{"compound": "clean (110) surface of NiAl", "system": "surface Ni atom (bonded to 6 Al and 3 Ni, and to C of the adsorbate; 0.1 Å below the adsorbate-free surface's top heavy atom) beside intact adsorbed HCHO, coverage 1.08 per nm²", "method": "PBEsol ΔSCF on r²SCAN+rVV10 geometries", "remark": "its lab check passed, but had no case like this", "binding energy of the Ni 2p3/2 photoemission line (zero at the Fermi level, calibrated using one measured line) [eV]": 852.99, "Ni 2p3/2 core-level shift with respect to the substrate line [eV]": 0.12}
{"compound": "bare, unpassivated NiSi(010) (space group No. 62, Pnma setting, b shortest)", "system": "surface Ni atom (bonded to 4 Si, and to F of the adsorbate; 0.1 Å above the adsorbate-free surface's top heavy atom) beside intact adsorbed WF6, coverage 0.89 per nm²", "method": "RPBE ΔSCF on r²SCAN+rVV10 geometries", "remark": "its lab check passed, but had no case like this; the thin slab distorts; the surface is metastable, as it has a lower form; partly dissociated, with a bond stretched by over 18%; its calibration, in a metal, may not carry over; at best metastable, as a reacted form is lower", "binding energy of the Ni 2p3/2 photoemission line (zero at the Fermi level, calibrated using one measured line) [eV]": 852.67}